First-principles data

B2 FeCo (110) [Pm3̄m, cubic], d_slab = 4.0 Å by DFT (PBE) (remark: doubtful: it includes the strain energy of another functional's geometry) => specific surface energy 2.6 J/m^2